Computed values

RPBE on r2SCAN geometries predicts that dissolved Ta in cobalt disilicide (CoSi2) (Fm-3m, #225) (chemical-potential range limited by precipitation of the pure elements or by vacancies forming spontaneously, without other compounds as competing phases) (remark: not checked against measurements) has an equilibrium activation energy of diffusion as an interstitial, from its most stable site (Co-rich) of 3.19 eV and an equilibrium activation energy of diffusion as an interstitial, from its most stable site (Si-rich) of 2.80 eV. RPBE on r2SCAN geometries predicts that dissolved Na in nickel monosilicide (NiSi) (Pnma, #62) (chemical-potential range limited by precipitation of the pure elements or by vacancies forming spontaneously, without other compounds as competing phases) (remark: not checked against measurements) has an equilibrium activation energy of diffusion as an interstitial, from its most stable site (Ni-rich) of 4.59 eV and an equilibrium activation energy of diffusion as an interstitial, from its most stable site (Si-rich) of 3.67 eV.